First-principles data

evGW0@r2SCAN run on AlAsIn2P2 (Cm, monoclinic) finished: calculated minimum direct band gap = 1.812 eV
GGA-PBEsol run on Co7Cu2Ni (P3m1, trigonal), at 20 GPa finished: total magnetic moment per atom = 1.13 μB/atom
r2SCAN+D3(BJ) run on C3H5N3O8 (Cmc2_1, orthorhombic), -1% biaxial strain in the (001) plane (remark: doubtful) finished: reciprocal of the direction-averaged inverse hole effective mass = 5.643 m₀
LDA (VWN) run on ZnPd2Ag (Fm-3m) finished: density of electronic states g(E) within roughly 0.2 eV on either side of the Fermi level = 0.201 states/eV per atom, mean carrier speed at the Fermi energy = 9.028 10⁵ m/s
GGA-PBEsol run on Fe2MgMnN (P4/mmm, tetragonal) finished: length of lattice vector a = 3.782 Å, cell length c = 3.740 Å, density = 6.361 g/cc, average nearest-neighbor distance = 2.036 Å, distance from magnesium to the closest atom in its first coordination shell = 2.660 Å, longest Mg–neighbour distance in the first coordination sphere = 2.675 Å
r²SCAN run on CuPt8 (I4/mmm, tetragonal), on the lattice of Rh8Cu finished: average nearest-neighbor distance = 2.627 Å, avg. NN distance at the Pt site (12 neighbors) = 2.681 Å
GGA-PBEsol run on BaClPPb (R3m, rhombohedral) finished: K0 = 24 GPa
revTPSS run on Ca2O8Sn3 (C2/m, monoclinic) finished: calculated bandgap energy = 2.70 eV